Computed values

r²SCAN gives a Ti-on-Zr substitution in ZrSc2Mg [P4/mmm] (1 in 8) a substitution energy of 0.32 eV.